Simulation summary

r2SCAN meta-GGA run on diffusion of silicon in bulk molybdenum (remark: this method missed its lab check) finished: relative energy of substitutional Si, referenced to the most stable Si state there = 0.00 eV, excess energy of the Si_Mo–V_Mo defect complex over the most favorable Si state there = 2.87 eV
RPBE run on Si diffusion along the coincidence interface of Ru(0001) with Si-terminated 3C-SiC(111), matched at 4:3 surface cells, rotated by 30°, SiC strained by 1.4% and 1.4% (remark: the same calculation in r2SCAN missed its lab check; an idealized interface) finished: relative energy of substitutional Si, referenced to the most stable Si state there = 0.00 eV, excess energy of the Si_Ru–V_Ru defect complex over the most favorable Si state there = 1.73 eV, Si interstitial(cy) energy relative to the Si ground-state configuration there = 2.16 eV
DFT (PBEsol) run on Si diffusing along the Σ7 (321) grain boundary with symmetric tilt about [-111] in face-centred cubic Al (remark: the same calculation in r2SCAN missed its lab check) finished: relative energy of substitutional Si, referenced to the most stable Si state there = 0.00 eV, excess energy of the Si_Al–V_Al defect complex over the most favorable Si state there = 0.34 eV, Si interstitial(cy) energy relative to the Si ground-state configuration there = 0.19 eV
DFT (PBEsol) run on Si transport along the Σ5 (001) twist grain boundary in fcc Rh (remark: the same calculation in r2SCAN missed its lab check) finished: relative energy of substitutional Si, referenced to the most stable Si state there = 0.00 eV, excess energy of the Si_Rh–V_Rh defect complex over the most favorable Si state there = 1.23 eV, Si interstitial(cy) energy relative to the Si ground-state configuration there = 0.62 eV